Calculated properties

Calculations on ordered Si0.5Sn0.5 [Cm] (-3% [010] uniaxial strain, lateral dimensions fixed) with DFT-PBE yield a density of states N(E) averaged over approximately EF ± 0.2 eV of 0.095 states/eV per atom.

With PBE+D3(BJ), we obtain for ReSSe [P-6m2] (lattice parameters set to WSSe values) a density of states N(E) averaged over approximately EF ± 0.2 eV of 0.839 states/eV per atom, a spin polarization P close to the Fermi level of 14.72 % and a max. atomic spin moment ms of 0.396 μ_B.

With LAK, we obtain for CaCu5-type GdCo5 a density of states N(E) averaged over approximately EF ± 0.2 eV of 1.156 states/eV per atom, a spin polarization P close to the Fermi level of -69.34 % and a max. atomic spin moment ms of 6.512 μ_B.

With WC, we obtain for TiTaC2 [R-3m] (+1% strain applied along the [0001] axis) a density of states N(E) averaged over approximately EF ± 0.2 eV of 0.297 states/eV per atom and an average vF of 6.801 10⁵ m/s.

Calculations on TaZrMo4 [F-43m] (under 10 GPa) with BLYP yield a density of states N(E) averaged over approximately EF ± 0.2 eV of 0.721 states/eV per atom.

Calculations on TiGeSi [C2/c] (+1.5% [100] uniaxial strain, lateral dimensions fixed) with DFT-r2SCAN yield a density of states N(E) averaged over approximately EF ± 0.2 eV of 0.338 states/eV per atom.

Calculations on NbSbBr [P-6m2] ((0001) biaxial strain, ε = +1%) with rev-vdW-DF2 yield a density of states N(E) averaged over approximately EF ± 0.2 eV of 0.695 states/eV per atom, a strain-induced change in total energy of 1.631 meV per atom and a direction-averaged in-plane stress σip (positive for tension) of 1.343 GPa.

With WC, we obtain for ordered TiSi0.5Ge0.5 [P2/m] ((001) biaxial strain, ε = +3%) a density of states N(E) averaged over approximately EF ± 0.2 eV of 0.587 states/eV per atom.

With DFT-PBE, we obtain for hcp silver [P63/mmc] a density of states N(E) averaged over approximately EF ± 0.2 eV of 0.285 states/eV per atom and an average vF of 13.43 10⁵ m/s.

Calculations on TiReSi [P-62m] (+3% strain applied along the [0001] axis) with optB88-vdW yield a density of states N(E) averaged over approximately EF ± 0.2 eV of 0.273 states/eV per atom, a strain-induced change in total energy of 9.794 meV per atom and a uniaxial tensile stress (negative in compression) of 7.007 GPa.

With RPBE, we obtain for Cu2In2SnSb [P-4m2] a density of states N(E) averaged over approximately EF ± 0.2 eV of 0.368 states/eV per atom.

With DFT-PBE, we obtain for Ti4CN3 [Cmmm] (+3.6% [001] uniaxial strain, lateral dimensions fixed) a density of states N(E) averaged over approximately EF ± 0.2 eV of 0.402 states/eV per atom, a strain-induced change in total energy of 18.91 meV per atom and a uniaxial tensile stress (negative in compression) of 16.83 GPa.

Calculations on body-centered cubic titanium with DFT (LDA) yield a density of states N(E) averaged over approximately EF ± 0.2 eV of 2.026 states/eV per atom and an average vF of 3.293 10⁵ m/s.

Calculations on ErCoAgB2 [I-4m2] with DFT-PBE yield a density of states N(E) averaged over approximately EF ± 0.2 eV of 3.344 states/eV per atom, a spin polarization P close to the Fermi level of -77.86 % and a max. atomic spin moment ms of 2.585 μ_B.

Calculations on ZrMo3N4 [P-3m1] (under 12 GPa) with DFT-r2SCAN yield a density of states N(E) averaged over approximately EF ± 0.2 eV of 0.352 states/eV per atom.

Calculations on CdFeOS [R3m] (-1% uniaxial strain along [0001]) with optB88-vdW (remark: doubtful: the average over energy may be far from the value at the Fermi level itself, and can even change the other way) yield a density of states N(E) averaged over approximately EF ± 0.2 eV of 0.695 states/eV per atom.

With DFT (LDA), we obtain for PbBe2Ge2 [P4/nmm] (+4.5% strain applied along the [100] axis) (remark: doubtful: the k-mesh, or the interpolation on it, may be too coarse) a density of states N(E) averaged over approximately EF ± 0.2 eV of 0.252 states/eV per atom.

With LAK, we obtain for titanium monosilicide [Cmmm] ((001) biaxial strain, ε = +1.5%) a density of states N(E) averaged over approximately EF ± 0.2 eV of 0.546 states/eV per atom, a strain-induced change in total energy of 4.021 meV per atom and a direction-averaged in-plane stress σip (positive for tension) of 3.080 GPa.

Calculations on VHfTa2Si2 [Amm2] (under 6 GPa) with DFT-PBEsol yield a density of states N(E) averaged over approximately EF ± 0.2 eV of 0.709 states/eV per atom.

With DFT-r2SCAN, we obtain for Heusler LiNi2Sn a density of states N(E) averaged over approximately EF ± 0.2 eV of 0.598 states/eV per atom and an average vF of 5.460 10⁵ m/s.

With AM05, we obtain for Sc4IrPtGa2 [R-3m] ((0001) biaxial strain, ε = +0.8%) a density of states N(E) averaged over approximately EF ± 0.2 eV of 0.493 states/eV per atom.

Calculations on WPBr [P-6m2] with DFT (LDA) yield a density of states N(E) averaged over approximately EF ± 0.2 eV of 0.801 states/eV per atom.

With DFT-PBEsol, we obtain for ThCr2B6 [Immm] (-3% [001] uniaxial strain, lateral dimensions fixed) a density of states N(E) averaged over approximately EF ± 0.2 eV of 0.341 states/eV per atom, a strain-induced change in total energy of 15.91 meV per atom and a uniaxial tensile stress (negative in compression) of -18.92 GPa.

Calculations on Mo3B [Cmcm] with MS2 yield a density of states N(E) averaged over approximately EF ± 0.2 eV of 0.638 states/eV per atom.